Calculated properties

PET-OMat-S (machine-learned potential) gives monoclinic ordered Ge$_{1.5}$Si$_{1.5}$N$_4$ (Pm, monoclinic) (-1% biaxial strain in the (010) plane) a total energy per atom referenced to zero strain of 3.403 meV/atom and an average in-plane stress (tensile positive) of -4.686 GPa.